Computed values

HISS gives neutral Ru on the Al site in AlRu4Nb2Ti (R-3m) (cell size N_atoms = 32) an electronic density of states near the Fermi level (within about 0.4 eV) of 0.204 states/eV per atom. HSE06 hybrid DFT predicts that W2GeSi3 (Immm) has an electronic density of states near the Fermi level (within about 0.4 eV) of 0.078 states/eV per atom. LAK predicts that Ir4Re (I4/m) has an electronic density of states near the Fermi level (within about 0.4 eV) of 0.803 states/eV per atom. SOGGA11 predicts that a neutral vacancy on the Au sublattice (site 2 of 4) in Sn4CuAu3 (P-3m1) (cell size N_atoms = 48) has an electronic density of states near the Fermi level (within about 0.4 eV) of 0.356 states/eV per atom. HSE06 hybrid DFT gives ordered Ta0.375Nb0.625N (P-6m2) an electronic density of states near the Fermi level (within about 0.4 eV) of 0.142 states/eV per atom. HISS gives Pd5CrP (P4/mmm) an electronic density of states near the Fermi level (within about 0.4 eV) of 0.231 states/eV per atom, a spin polarisation near the Fermi level of 30.12 % and a largest local spin magnetic moment μ_spin of 3.636 μB. r2SCAN meta-GGA predicts that Zn6ScY (P4/mmm) has an electronic density of states near the Fermi level (within about 0.4 eV) of 0.281 states/eV per atom. HSE06 hybrid DFT predicts that SnIn3Zn4Ba2 (C222) has an electronic density of states near the Fermi level (within about 0.4 eV) of 0.346 states/eV per atom. DFT (PBEsol) gives neutral Yb on the Zn site (site 1 of 3) in Zn11Yb (I41/amd) (cell size N_atoms = 24) an electronic density of states near the Fermi level (within about 0.4 eV) of 1.360 states/eV per atom. r2SCAN+rVV10 predicts that Fe substituting for Ru (site 2 of 2) in Mg3RuO6 (R-3) (1 in 4) has an electronic density of states near the Fermi level (within about 0.4 eV) of 0.283 states/eV per atom, a spin polarisation near the Fermi level of 79.55 %, a net spin magnetization integrated over the cell of 8.001 μB and a largest local spin magnetic moment μ_spin of 2.600 μB. HSE06 hybrid DFT gives Pd substituting for Ta in A15 Ta3Au (Pm-3n) (1 in 24) an electronic density of states near the Fermi level (within about 0.4 eV) of 0.769 states/eV per atom. SOGGA11 gives a neutral vacancy on the Cu sublattice (next to 2 Cu, 4 Pt and 6 Zn) in Zn3Cu3Pt2 (Pmmm) (cell size N_atoms = 32) an electronic density of states near the Fermi level (within about 0.4 eV) of 0.295 states/eV per atom.